First-principles data

Q: What does RPBE give for Cu adatom (single) on Cu(100), top layer Cu_3Ru in composition (remark: not checked against measurements; the slab's magnetism may be an artefact; the added element's arrangement is assumed)?
A: The hopping diffusion barrier in the easiest direction is 0.553 eV and the barrier for exchange with a surface atom is 0.659 eV.

Q: What does RPBE give for a single Rh adatom on Ru(10-10) (remark: the same calculation in r2SCAN+rVV10 missed its lab check on barriers; the slab's magnetism may be an artefact)?
A: The hopping diffusion barrier in the easiest direction is 0.454 eV and the hopping diffusion barrier in the second easiest direction is 1.137 eV.

Task: estimate the r2SCAN+rVV10 result for an isolated Cu adatom on 2 ML of pseudomorphic Pd on W(110) (remark: not checked against measurements; the added element's arrangement is assumed).
Answer: hopping diffusion barrier in the easiest direction 0.499 eV